Calculated properties

Within r2SCAN, Sc8BiSbTe6 (space group Fmm2, #42) is found to have a largest Bi–ligand distance in the first coordination shell of 2.978 Å.

bismuth bromide (BiBr3) (space group P2_1/c, #14) (uniaxial strain ε = +0.5% along [010]) was studied in rev-vdW-DF2, where its largest Bi–ligand distance in the first coordination shell equals 2.898 Å and its average transverse strain equals -0.138 %.

Within PBEsol, AgIn8Bi2 (space group C2/m) (-3.6% biaxial strain in the (100) plane) is found to have a largest Bi–ligand distance in the first coordination shell of 3.783 Å and a strain component in the direction normal to (100) of 7.562 %.

LuBiO4 (space group P2_1/c, #14) (uniaxial strain ε = -1% along [001]) was studied in HSE06, where its largest Bi–ligand distance in the first coordination shell equals 2.114 Å.

Within r2SCAN, Pd5AuBi4 (space group Immm, #71) is found to have a largest Bi–ligand distance in the first coordination shell of 3.025 Å.

Bi6O8S (space group R-3, #148) (under 2.5 GPa) was studied in PBEsol (remark: doubtful), where its largest Bi–ligand distance in the first coordination shell equals 2.483 Å.

bismuth niobate (BiNbO4) (space group Cmc2_1, #36) (uniaxial strain ε = +1% along [100]) was studied in HSE06, where its largest Bi–ligand distance in the first coordination shell equals 2.786 Å and its average transverse strain equals -0.442 %.

CuBiW2O8 (space group P1, #1) (under 5 GPa) was studied in PBEsol, where its largest Bi–ligand distance in the first coordination shell equals 2.336 Å and its volumetric change equals -6.133 %.

bismuth dioxide (BiO2) (space group C2/c, #15) ((001) in-plane biaxial strain of +3%) was studied in r2SCAN, where its largest Bi–ligand distance in the first coordination shell equals 2.315 Å and its strain component in the direction normal to (001) equals -2.842 %.

Within r2SCAN+D3(BJ), orthorhombic bismuth sulfide (uniaxial strain ε = -2% along [001]) is found to have a largest Bi–ligand distance in the first coordination shell of 3.409 Å and an average transverse strain of 0.558 %.

Within HSE06, Ba2Bi2O5 (space group Ima2, #46) (ε_biax = -4.5% in the (001) plane, all other strains zero) (remark: doubtful: two programs disagree under PBEsol) is found to have a largest Bi–ligand distance in the first coordination shell of 2.545 Å.

FeBi2O6 (space group Pnnm, #58) (under 10 GPa) was studied in r2SCAN, where its largest Bi–ligand distance in the first coordination shell equals 2.238 Å and its volumetric change equals -11.48 %.